With r2SCAN+D3(BJ)-ATM, we obtain for Hf_Ta in TaW₂Si₆ [C2/m, #12] (1 in 5) an average DOS within approximately ±0.4 eV of the Fermi level of 0.210 states/eV per atom.
Calculations on As_C in Si₇C [R3, #146] (1 in 4) with r2SCAN meta-GGA yield a substitution energy of -0.83 eV.
Calculations on MgZn3O4 [Amm2] with DFT (PBE) yield a volume per atom of 12.9 Å3/atom.
Calculations on Pt₆STe₅ (010) [Cm, #8] (5.8 Å film) with DFT (PBE) (remark: doubtful) yield a vacuum work function of 4.60 eV.
With HSE06 hybrid DFT, we obtain for CoTa₂O₆ (001) [P4₂/mnm, #136] (4.5 Å film) a maximum spin magnetic moment on a single atom of 2.764 Bohr magnetons.
With HSE06@PBE, we obtain for vacancy-ordered double perovskite K₂PtBr₆ (111) (5.8 Å film) a theoretical E_g of 2.62 eV.
Calculations on Cs (110) [Fm3̄m, #225] (8.1 Å film) with DFT (PBEsol) yield a vacuum work function of 2.05 eV. In the lab, Cs (bcc, Im-3m) shows a work function of 2.18 eV (single crystal, (110) face).
Calculations on 4H-SiC (101̄0) (10.7 Å film, hydrogen-capped) with DFT (PBE) yield an E_vac − E_CBM of 2.42 eV.